First-principles data

DFT-r2SCAN gives the (110) surface of Heusler Pd2MnGe (Fm-3m) an E_vac − EF of 4.52 eV. DFT-r2SCAN predicts that Zr4Co7Ge6 (Im-3m) has a density of 8.32 g/cm^3, a signed distance to the hull of all other phases (positive above) of -16 meV atom⁻¹, a cohesive energy Ec of 5.17 eV atom⁻¹ and a total density of states (TDOS) at EF of 0.39 per eV per atom. GW (G0W0 from r2SCAN) predicts that ordered CdTe0.125Se0.875 (F-43m, #216) (start: r²SCAN) has a calculated band-gap energy of 1.53 eV. DFT-HSE06 predicts that Na3GeTe3 (P2_1/c, #14) has an average volume per atom of 32.3 Å³ per atom. the Boltzmann equation for a metal (r2SCAN, scaled by Ziman's formula, with PBEsol's spin-orbit correction) predicts that Y2ZnTe (Cmcm, #63) has a r2SCAN Ziman electron-phonon resistivity at 77 K, SOC-corrected where applicable of 15.49 μΩ cm. r2SCAN+U gives CrZrO4 (C2/c, #15) a bulk modulus B0 of 237 GPa. DFT-HSE06 predicts that BiCdO3 (R3, #146) has a calculated band-gap energy of 1.78 eV. r2SCAN+rVV10 gives CaSnP (P4/nmm, #129) a ΔEf of -0.87 eV atom⁻¹. r2SCAN+DMFT at 600 K, paramagnetic, with an assumed rate for phonons gives CuRuO4 (Pnc2) (remark: with mostly assumed scattering) a ρ_DMFT(600 K) of 160 μΩ cm and a S (DMFT, 600 K) of 14.9 μV/K. r2SCAN+rVV10 gives a (20-1)-oriented Pt7Cu5 surface (C2/m, #12) an E_vac − EF of 5.16 eV. DFT-r2SCAN gives a (101)-oriented Sc2Hf3N4 surface (C2/m, #12) an E_surf of 1.66 J/m2. DFT-r2SCAN gives SmRuC2 (Cmcm, #63) a density of 8.50 g/cm^3, a signed distance to the hull of all other phases (positive above) of 16 meV atom⁻¹ and a total density of states (TDOS) at EF of 0.49 per eV per atom. DFT-r2SCAN gives RuSb2O6 (P4_2/mnm, #136) a density of 6.98 g/cm^3, a signed distance to the hull of all other phases (positive above) of 92 meV atom⁻¹, a cohesive energy Ec of 4.47 eV atom⁻¹ and a total density of states (TDOS) at EF of 0.32 per eV per atom. phonons at Γ and the response to a field (r2SCAN) predicts that Cu2CdCl4 (P-42m) has a static relative permittivity supplied to AMSET of 7.5 and an effective polar optical phonon energy ħω_po of 15 meV. HSE06, on the structure from r2SCAN+rVV10 gives BaBS3 (P2_1/c, #14) a high-frequency dielectric constant (HSE06) of 3.98. DFT-r2SCAN predicts that LuIrSn (P-62m, #189) has a ΔEf of -0.89 eV atom⁻¹.